Simulation summary

amorphous InGaZnO<sub>4</sub>, Ga atom (bonded to 4 O; 3.35 Å from the defect) at an O vacancy holding two H (charge +2; as one H on metal and a hydroxyl; the missing O was bonded to 3 In and 1 Ga; nearest metals In at 2.1 Å, In at 2.2 Å, Ga at 2.3 Å, In at 2.4 Å and Ga at 3.4 Å) | HSE06 on r2SCAN geometries (remark: such values missed their lab check; a learned potential made the glass; the sign means little, as η is near 1) | quadrupole coupling C_Q of ⁷¹Ga 14.4 MHz